Computed values

Hf2TiC3 (P-3m1), B substituting for C (site 3 of 4), 1 in 24 by MS-PBEl (remark: doubtful: it includes the strain energy of another functional's geometry) → substitution energy 1.39 eV